Compound	Symmetry	Functional	Remark	Result
La3SnO	Imm2	r²SCAN+rVV10	-	shortest La–O distance 2.39 Å; shortest La–Sn distance 3.33 Å
Tl2Dy2ZrSe6	C2/m	r²SCAN+rVV10	-	conduction-band effective mass 0.77 m_0
Sc3ZnN	Cmmm	r²SCAN	-	average volume per atom 17 Å3/atom
C18H20N2NiO4	P-1	r²SCAN+rVV10 shifted to the HSE06 gap	-	RI at 589 nm (vibration direction 30° from b) 1.56; n (λ = 589 nm, E at 32° to c) 1.93; refractive index for 589 nm light polarised at an angle of 37° to the a-axis 2.19
Tb3Cu4Si4	Immm	r²SCAN	metallic, and in good metals electrons carry most of the heat	electronic thermal conductivity from the Wiedemann–Franz law at 300 K 35 W m⁻¹ K⁻¹; Pugh's ratio B/G 1.41; longitudinal elastic wave velocity (vl) 5.43 km s⁻¹; sound velocity vT (shear mode) 3.28 km s⁻¹; average elastic wave velocity vm 3.62 km s⁻¹; T_Debye 421 K; κ_min 1.0 W m⁻¹ K⁻¹
Ba5La	Cm	r²SCAN	-	D(EF) 0.82 per eV per atom
Ba5Zn4In	P4/mmm	r²SCAN	-	mean net atomic charge of Ba from Bader analysis 1.06 e; mean net atomic charge of Zn from Bader analysis -1.04 e; mean net atomic charge of In from Bader analysis -1.14 e
Sr4Pd3Cu	Pmm2	r²SCAN	-	K0 39 GPa
AgPu2S4	Fd-3m	r²SCAN+rVV10	-	net magnetization 1.3 Bohr magnetons per atom
Nb4Mo2Sn3C3	C2/c	r²SCAN	-	shortest Mo–C distance 2.15 Å; shortest Nb–C distance 2.19 Å; shortest Mo–Sn distance 2.94 Å
Ca3Ir2As3	Cmcm	r²SCAN	-	average volume per atom 21 Å3/atom
AgPuH2Cl8	P-1	r²SCAN+rVV10	-	electron mass 24° off the [10−1] direction 7.3 m_0; electron mass 16° off the [101] direction 9.0 m_0
Nb2Mo	I4/mmm	r²SCAN	-	ε1 at 633 nm -3.0; imaginary part of the dielectric function at 633 nm 27
BaB2O4	R3c	r²SCAN with spin–orbit coupling	-	valence-band spin splitting 0.00 meV; spin-splitting energy ΔE (CB) 0.00 meV
PdAgAu	I4mm	r²SCAN	-	enthalpy of formation -0.1 eV per atom
Ca3Pt3Cu	Cmcm	r²SCAN	-	DOS at EF with SOC 0.40 per eV per atom; cohesive energy per atom with spin-orbit coupling (SOC) 4.47 eV per atom